Within OFR2, MoRhPt in I4mm, tetragonal is found to have a density of states within about 0.4 eV of the Fermi energy of 0.776 states/eV per atom.

Within HSE, the Sr3Mg2Al4 (010) surface in C2/m, monoclinic (9.6 Å film) is found to have a density of states within about 0.2 eV of the Fermi energy of 0.425 states/eV per atom.

Within r2SCAN+rVV10, a 2D sheet of BiSb5SeTe8 in Cm, monoclinic (2 layers) is found to have a calculated E_g (direct) of 0.624 eV.

Within HSE, Y5AuSe4 in I4/m, tetragonal (remark: doubtful: it includes the strain energy of another functional's geometry) is found to have a formation energy per atom of -1.80 eV atom⁻¹.

Within HSE, Re substituting for Ta in Ba2BiTaO6 in R-3 (1 in 4) (remark: doubtful: it includes the strain energy of another functional's geometry) is found to have a substitutional energy of 6.14 eV.

Within AM05, a neutral S-on-Se antisite in K2Li2SSe in P4mm (24-atom cell, from the pure elements) (remark: doubtful: it includes the strain energy of another functional's geometry) is found to have a ΔE_f of -0.04 eV.

Within DFT-LDA, InAlS2Se in Cmc21 is found to have a hole effective mass m_h* harmonically averaged over directions of 0.917 mₑ.

Within GGA-PBEsol, the (110) surface of Pt5Pd3 in P4/mmm (7.8 Å film) is found to have a vacuum work function of 5.51 eV.

A Ta_V center in Ti2VMo5 in I4/mmm, tetragonal (1 in 4) was studied in r²SCAN, where its unit cell dimension a equals 6.277 Å, its cell length c equals 6.253 Å, its mean distance between the dopant and its 8 nearest neighbours equals 2.761 Å and its relative change in mean atomic volume equals 0.997 %.

the Ti3NbC2N2 (11-20) surface in R3m, rhombohedral (4.6 Å film) was studied in PET-MAD-S 1.6 (machine-learned potential), where its surface energy γ equals 3.51 J/m².

Within rVV10, HfNb2Te6 in C2/m, monoclinic is found to have a density of states within about 0.2 eV of the Fermi energy of 0.561 states/eV per atom, an isotropic shear modulus μ (Hill approximation) of 22.61 GPa, an E_VRH of 56.12 GPa and a Poisson's ratio (Voigt–Reuss–Hill average) of 0.241.

the BaNiSb (001) surface in P2_13, cubic (10.2 Å film) was studied in GGA-PBEsol, where its vacuum work function equals 3.20 eV.